First-principles data

r²SCAN predicts that the fcc Al Σ3 [1-10] ATGB with (33-1)/(1 1 13) planes (remark: this method missed its lab check; a lower structure may exist) has a grain boundary energy of 0.44 J/m² and an excess volume per area of 0.27 Å.